We ran r²SCAN on Zn replacing Ta (Zn_Ta) in TaB₂ [P3̄m1] (1/18 substitution) and found that its lattice constant a is 3.079 Å, its lattice constant c is 3.330 Å, its mean dopant–neighbour distance over the 12 closest atoms is 2.427 Å and its per-atom volume change ΔV/V0 is -0.034 %.

We ran r²SCAN on MgPdGa [I4mm] and found that its V/N is 15.8 A^3/atom.

When a neutral Fe vacancy defect (Vac_Fe) in FeCoP₄ [P2/m] (24-atom supercell, referenced to the pure elements) is calculated with MACE-MPA-0 (machine-learned potential), the formation enthalpy is 3.29 eV.

We ran rVV10 on Au replacing Si (Au_Si) in Nb₃Si₂ [P4/mbm] (1/12 substitution) and found that its N(E) within ~0.4 eV of EF is 0.526 states/eV per atom.

When Rb₃BiS₄ [I4̄3m] is calculated with HSE06, the V/N is 34.1 A^3/atom.

We ran r²SCAN on Nb replacing Mg (Nb_Mg) in CaIrO3-type MgGeO₃ (1/6 substitution) (remark: doubtful: the moment doesn't fit the electron count, so bands are partly filled on this k-mesh) and found that its net μ_spin per cell is 2.009 Bohr magnetons and its largest atomic spin magnetic moment is 1.507 Bohr magnetons.

When MnAl [Pm3̄m] is calculated with rev-vdW-DF2, the N(E) within ~0.4 eV of EF is 1.173 states/eV per atom, the spin polarization around the Fermi energy is -57.08 % and the largest atomic spin magnetic moment is 1.982 Bohr magnetons. In the lab, MnAl (τ, P4/mmm) shows an ordered moment of 1.94 μB (for Mn).

When the (110) surface of MoRu₃Al₂ [P4/mmm] (6.3 Å slab) is calculated with PBEsol (remark: doubtful: this method may have relaxed the cell to another structure than the given one), the N(E) within ~0.2 eV of EF is 1.009 states/eV per atom.

When Mn₃Co₂ [C2/c] is calculated with PBEsol+DMFT, the calculated Eg is 0.00 eV.

We ran TASK on a neutral As vacancy defect (Vac_As) (site 3 of 3) in Al₇P₂As₃Sb₂ [R3m] (56-atom host supercell) (remark: doubtful: the moment doesn't fit the electron count, so bands are partly filled on this k-mesh) and found that its net μ_spin per cell is 1.523 Bohr magnetons and its largest atomic spin magnetic moment is 0.091 Bohr magnetons.

We ran r2SCAN+D3(BJ)-ATM on Ta replacing Ge (Ta_Ge) (4-fold site) in γ-Ge₃N₄ (1/12 substitution) and found that its energy of substitution is -0.57 eV.

When a neutral K vacancy defect (Vac_K) in KC₂N₂I [C2/m] (24-atom host supercell) is calculated with DD-RSH-CAM (remark: doubtful: a hybrid seldom loses a moment, so this one has probably kept a false state from its start), the calculated largest energy gap near the Fermi level is 6.921 eV, the calculated HOMO-LUMO gap is 0.000 eV, the net μ_spin per cell is 0.000 Bohr magnetons and the largest atomic spin magnetic moment is 0.141 Bohr magnetons.

When the (010) surface of Pb5Se3Te2 [Immm] (9.4 Å film) is calculated with HSE06, the surface energy is 0.20 J/m².

When the (112̄0) surface of Cd₃HgZnS₅ [R3m] (6.1 Å slab) is calculated with PBEsol+D3, the ionisation energy is 5.67 eV.

When Sb replacing Te (Sb_Te) (site 1 of 2) in Mg₃Zn₃Se₄Te₂ [P3m1] (1/6 substitution) is calculated with LDA (remark: doubtful: the moment doesn't fit the electron count, so bands are partly filled on this k-mesh), the net μ_spin per cell is 0.527 Bohr magnetons and the largest atomic spin magnetic moment is 0.215 Bohr magnetons.

When BiSbSe4 [P-1] is calculated with LDA, the calculated Eg is 0.44 eV.

When Be₂GeSiAs₃P [P1] is calculated with MACE-MPA-0+D3(BJ) (machine-learned potential), the bulk modulus B0 is 92 GPa.

When neutral Ni on the Mg site (Ni_Mg) in Mg₂Ni₃B [R3̄m] (24-atom host supercell) is calculated with HISS, the N(E) within ~0.4 eV of EF is 0.334 states/eV per atom.

We ran r2SCAN+D3(BJ)-ATM on Cs substituting for Rb in RbCuO2 [C2/c] (1 in 8) and found that its energy of substitution is 0.06 eV.

We ran PET-OMAD-S (machine-learned potential) on Sn replacing Pb (Sn_Pb) (next to 2 S and 4 Te) in Pb₆SSeTe₄ [P1] (1/18 substitution) (remark: doubtful) and found that its energy of substitution is 0.21 eV.

We ran PBEsol on Bi replacing Sn (Bi_Sn) in Zr₂Sn [P4/nmm] (1/8 substitution) and found that its N(E) within ~0.4 eV of EF is 0.768 states/eV per atom.

We ran N12 on the (001) surface of Co₅Pt₂ [C2/m] (17.1 Å slab) and found that its total magnetic moment per atom is 1.31 μ_B/atom.

We ran r²SCAN on Ag substituting for Zn (next to 3 In and 6 Sc) in ScZnIn [P31m] (1 in 9) and found that its energy of substitution is 0.09 eV.

When Ta₂Nb [P3̄m1] is calculated with PBEsol, the N(E) within ~0.2 eV of EF is 1.269 states/eV per atom, the average Fermi velocity is 3.920 10⁵ m/s, the arithmetic mean of the Voigt and Reuss shear moduli is 61.54 GPa, the Young's modulus (Voigt–Reuss–Hill average) is 167.4 GPa, the elastic constant C11 is 278.8 GPa and the elastic constant C12 is 162.5 GPa.

We ran r²SCAN on Ba₅SrZrO₈ [Immm] and found that its V/N is 20.3 A^3/atom.

We ran r2SCAN+D3(BJ) on the (100) surface of TiGeO₄ [C2/m] (14.0 Å slab) and found that its ionisation energy is 6.44 eV.

We ran r2SCAN+rVV10 on Mo substituting for V in VNbCSn [P-3m1] (1 in 8) and found that its energy of substitution is 0.77 eV.

We ran r²SCAN on MgHfCu₄ [F4̄3m] and found that its lattice constant a is 6.973 Å.

When the (100) surface of Y₄SiSe₃ [I4/mmm] (5.7 Å slab) is calculated with HSE06 (remark: doubtful: it includes the strain energy of another functional's geometry), the surface energy is 0.63 J/m².

We ran rVV10 on Ga replacing Ge (Ga_Ge) (next to 2 S and 4 Se) in Sn₂Ge₂SSe₇ [Pm] (1/4 substitution) and found that its energy of substitution is -0.45 eV.

We ran PBEsol on the (110) surface of V3Mo2Ru [P4/mmm] (8.5 Å film) and found that its surface energy is 3.00 J/m².

We ran SevenNet-0 (machine-learned potential) on Te substituting for Se (site 3 of 4) in 4H-NbSe2 [P-6m2] (1 in 24) (remark: doubtful: it includes the strain energy of another functional's geometry) and found that its energy of substitution is 0.31 eV.